First-principles data

Crystal & Symmetry & System & Theory & Remark & Result \\
\hline
aluminium nitride & - & O_N-Hf_Al pair, charge -1, spin 1/2, about Cs symmetry, nucleus: N with 4 Al at 1.88 to 1.92 Å, 3.53 Å from the atom with the most spin, mean of 2 alike & r2SCAN on HSE06 geometries & in a test radical the isotropic part was over 25% off the all-electron value & isotropic ¹⁴N hfcc 16.1 MHz; nitrogen-14 anisotropic hyperfine parameter (A∥ − a)/2 1.17 MHz \\
boron nitride & F-43m & H_i-V_B pair, charge 0, spin 1, about C3v symmetry, nucleus: N with 4 B at 1.56 to 1.58 Å, 2.46 Å from the atom with the most spin, mean of 6 alike & HSE06 & - & isotropic ¹⁴N hfcc 3.01 MHz; nitrogen-14 anisotropic hyperfine parameter (A∥ − a)/2 1.23 MHz; ¹⁴N NQCC 0.21 MHz; EFG asymmetry (V_xx − V_yy)/V_zz 0.08; N↑ − N↓ in the atom's Voronoi cell 0.038 electrons; site-projected net spin of s character (PAW sphere) 0.003 electrons \\